First-principles data

The reaction O-H* + RuCpEt(CO)2 → O-RuEt(CO)2* + CpH (RuCpEt(CO)2 = dicarbonyl(cyclopentadienyl)(ethyl)ruthenium) at a full inhibitor layer of (dimethylamino)trimethylsilane (bound by SiMe3(NMe2) + H* → SiC3H9* + C2H7N; 2.8 per nm²) on amorphous SiO2 with 4.1 OH per nm² (1.45 nm² cell) was studied in r2SCAN+rVV10 (remark: not checked against measurements; a higher saddle may lie on the way; an unconfirmed saddle; one patch of a glass that a learned potential made; the slab has a lower form), where its apparent barrier (transition state vs. separated reactants) equals 2.64 eV, its surface reaction barrier starting from the adsorbed state equals 3.24 eV and its shift of the transition-state energy by the inhibitor, inhibited less uninhibited surface, each at its best site equals 2.15 eV.